At the r2SCAN+rVV10 level, a gain peak (mostly the antisymmetric Si-O stretch of O bonded to two Si) in the infrared difference spectrum (after less before, reacting groups only, field normal to the surface, 20 cm-1 line width) of the step O-SiMe3* + SiH2(NEt2)2 → O-SiH2(NEt2)* + SiMe3(NEt2) (earlier: SiMe3(NMe2) binds at O-H and loses NMe2 as HNMe2) on hydroxylated (101) face of α-cristobalite SiO2 with 4.9 OH nm⁻² present as single silanols (1.6 nm² per periodic cell) (remark: such values missed their lab check in r2SCAN+rVV10; the product may have lower forms) shows a harmonic wavenumber of 1140 cm-1.